Computed values

formula; symmetry; theory; remark; result
TaRu2; P-6m2; vdW-DF3-opt2; -; density of states within about 0.2 eV of the Fermi level 1.063 states/eV per atom
CaBiN; Pmmn; AM05; doubtful; density of states within about 0.2 eV of the Fermi level 0.160 states/eV per atom
hexagonal P4ReTa2W; P-6m2; AM05; -; density of states within about 0.2 eV of the Fermi level 0.455 states/eV per atom
orthorhombic iron diantimonide; Pnnm; LDA; -; density of states within about 0.2 eV of the Fermi level 0.490 states/eV per atom
trigonal PdRh; P3m1; WC; -; "density of states within about 0.2 eV of the Fermi level 1.757 states/eV per atom; mean Fermi velocity 2.716 10⁵ m/s"
orthorhombic GaSiSr2; Amm2; MS2; -; "density of states within about 0.2 eV of the Fermi level 0.365 states/eV per atom; mean Fermi velocity 3.609 10⁵ m/s"
cubic OZr4; Pm-3m; TM; -; density of states within about 0.2 eV of the Fermi level 0.717 states/eV per atom
W2PtRu; Amm2; LDA; -; density of states within about 0.2 eV of the Fermi level 0.879 states/eV per atom